| Crystal | Case | Method | Remark | Energy relative to the polar orthorhombic Pca2_1 phase [meV per formula unit] |
|---|---|---|---|---|
| monoclinic (P21/c) ZrO2 with Fe on 12.5% of the cation sites and compensating vacancies on 3.12% of the O sites | stress-free, one quasi-random Zr28Fe4O62 cell | r2SCAN+rVV10 | not checked against measurements | -25.9 |
| antipolar Pbca-ZrO2 with 6.25% of the host cations replaced by chromium and 1.56% of the oxygen sites left vacant to compensate | stress-free, one quasi-random Zr30Cr2O63 cell | r2SCAN+rVV10 | not checked against measurements | -6.2 |
| P42/nmc tetragonal ZrO2, Sc on 6.25% of cation sites, compensating O vacancies on 1.56% of O sites | stress-free, one quasi-random Zr30Sc2O63 cell | LDA | the same calculation in r2SCAN+rVV10 missed its lab check | -8.9 |
| antipolar Pbca-Hf0.5Zr0.5O2 with 18.8% of the host cations replaced by erbium and 4.69% of the oxygen sites left vacant to compensate | stress-free, one quasi-random Hf13Zr13Er6O61 cell | r2SCAN+rVV10 | not checked against measurements; the polar phase is strongly distorted; a more distorted form of the stress-free polar phase is lower; the antipolar phase is strongly distorted; a more distorted form of the stress-free antipolar phase is lower | -20.6 |
| antipolar Pbca-ZrO2 with 3.12% of the host cations replaced by tin | stress-free, one quasi-random Zr31SnO64 cell | LDA | not checked against measurements | -12.9 |
| HfO2, tetragonal, S.G. P42/nmc, cation sites 6.25% Sc and 6.25% Nb | stress-free, one quasi-random Hf28Sc2Nb2O64 cell | r2SCAN+rVV10 | this method missed its lab check | 69.5 |
| Ca-doped m-ZrO2 (space group P21/c), 3.12 cat.% Ca, with 1.56% compensating and 1.56% uncompensated vacancies on the O sites | stress-free, one quasi-random Zr31CaO62 cell | r²SCAN | not checked against measurements | -37.9 |
| m-phase HfO2 (P21/c) with a zirconium content of 25% of all cations | stress-free, one quasi-random Hf24Zr8O64 cell | GGA-PBEsol | not checked against measurements | -58.5 |